DFT results

Q: What does ωB97M-V//ωB97X-D3(BJ) give for the gas-phase dissociative ionization e⁻ + CrCp(CO)(NO) → CrCp(NO) + CO⁺ + 2 e⁻ (remark: not checked against measurements; spin-contaminated; a ground state's spin is unsure)?
A: The minimum energy thermochemically required for the reaction at 0 K is 15.42 eV.

Task: estimate the RPBE ΔSCF on r²SCAN+rVV10 geometries result for a surface Ta atom (bonded to 5 N, and to O of the adsorbate; 0.5 Å below the adsorbate-free surface's top heavy atom; one of 2 alike) beside the adsorbed product of the step MoO2Cl2 → MoO2Cl* + Cl* on distorted form of the adsorbate-free c-TaN(100) surface (at a coverage of 0.65/nm²) (remark: its lab check passed, but had no case like this; the thin slab distorts; the surface is metastable, as it has a lower form; the program warned about the relaxation's electronic state; the slab is probably too thin, so it may be 0.4 eV off; its calibration, in a metal, may not carry over; the product may have lower forms).
Answer: BE(Ta 4f7/2) relative to the Fermi edge with single-line experimental calibration 24.12 eV

Task: estimate the r2SCAN result for interstitial F in amorphous In-Ga oxide (In:Ga = 1:1) (charge -1, as a fluoride ion, with F bonded to In at 2.18 Å, In at 2.23 Å, In at 2.28 Å) (remark: a learned potential made the glass).
Answer: maximum harmonic wavenumber ν̃_max of the defect atoms, host held fixed 367 cm⁻¹ and net Bader charge of that fluorine atom -0.79 e

Task: estimate the rev-vdW-DF2 on r²SCAN+rVV10 geometries result for the reaction Si-O + CH3OH → Si-OCH3 + H-O of one molecule with one Si-O bond in borophosphosilicate glass (Si28B6P4O75, B:P:Si = 3:2:14) (lowest-lying among such bonds considered) (remark: barely checked against measurements; the glass is a bond-switching model; probably about 0.2 eV too low, to judge by coupled cluster on molecules; includes a lasting rearrangement of the glass; a higher saddle may lie on the way).
Answer: energy of the transition state with respect to the separated reactants (free molecule and glass) 0.06 eV

Task: estimate the ωB97M-V//r²SCAN+rVV10 result for SiMe3(NMe2) adsorbed on bare anatase TiO2(001) (associative (non-dissociative) adsorption at 0.78 nm⁻²) (remark: not checked against measurements; the clean slab may have lower forms; the real surface's reconstruction is left out).
Answer: adsorption energy (negative if bound) -2.14 eV

Q: What does transition-state theory on PBEsol give for one tungsten adatom on a 1×1 commensurate iridium overlayer two atomic layers thick on Rh(111) (remark: not checked against measurements; the added element's arrangement is assumed)?
A: The rate constant k_hop(25 °C) per path, easiest direction is 39 s⁻¹, the rate constant k_hop(100 °C) per path, easiest direction is 5900 s⁻¹, the rate constant k_hop(250 °C) per path, easiest direction is 1.8e+06 s⁻¹ and the rate constant k_hop(400 °C) per path, easiest direction is 4.4e+07 s⁻¹.

Q: What does rev-vdW-DF2 give for SiH2I2(ads) → SiHI2(ads) + H(ads) on acac-precovered (1.9 nm⁻²) Ni/Si-terminated NiSi(111) (1.54 nm² cell, acac: acetylacetonate) (remark: not checked against measurements)?
A: The surface reaction energy ΔE, each adsorbate in its own cell is -1.09 eV.

Task: estimate the HSE06 ΔSCF on r²SCAN geometries result for Zn on Cu's site next to a vacancy of O in Cu2O (Pn-3m) (charge -1, atom: O with 3 Cu at 1.84 to 1.86 Å and 1 Zn at 2.01 Å, 2.0 Å from the defect) (remark: such values missed their lab check).
Answer: ΔBE(O 1s) vs. defect-free bulk -1.04 eV

Q: What does PBEsol + non-self-consistent spin-orbit coupling on rescaled r²SCAN geometries give for a free-standing (101) slab, 0.36 nm thick, of Ru2Al3 (I4/mmm, No. 139) (6 atomic planes, both surfaces truncated at the Al plane 0.58 Å above the next Al plane) (remark: partly reconstructed from the ideal cut)?
A: The electronic density of states at the Fermi energy, N(EF) is 0.388 states/(eV atom).

Task: estimate the ωB97M-V/SMD//B3LYP-D4 result for the splitting of the Si–O linkage of Si(NH2)2(OH)-OSiH3 (a molecular model of silicon oxynitride) by H3PO4 acting with the H3O⁺ cation in aqueous media (1 M pre-complexed etchant, +3 explicit H2O, associative route) (remark: this method missed its lab check; probably overstates the barrier, as another protonated group would leave first).
Answer: ΔG‡(25 °C, largest rise from reactants or any earlier minimum) 45.6 kJ/mol and log10 of the reaction rate per bond in 1/s from the Eyring equation at 25 °C with the preassociated etchant complex at 1 M 4.8

Task: estimate the r2SCAN result for an O atom (bonded to 2 In and 2 Ga; 3.12 Å from the defect) at an O vacancy (charge 0; the missing O was bonded to 2 In and 2 Ga; nearest metals In at 1.7 Å, Ga at 1.7 Å, In at 2.1 Å, Ga at 2.9 Å and Ga at 3.6 Å) in a-InGaO (In:Ga = 2:1) (remark: not checked against measurements; a learned potential made the glass; includes a lasting rearrangement of the glass; with the core hole its sign may differ).
Answer: O 1s binding energy shift in the initial-state approximation, relative to the O mean in the pristine film 0.69 eV and O 1s binding energy shift in the initial-state approximation, relative to the same atom without the defect -0.09 eV

Task: estimate the rev-vdW-DF2 result for the reaction CHCCHCC* → CCCHCC* + H* on Al/Co-terminated CoAl(110) precovered with 14.3 Al per nm² (0.91 nm² cell) (remark: this method missed its lab check on clean surfaces' barriers; the surface itself rearranges).
Answer: transition-state energy relative to the adsorbed reactant 1.69 eV, transition-state energy relative to the separately adsorbed products 1.44 eV and TS energy shift, covered minus clean surface, gas-referenced 1.98 eV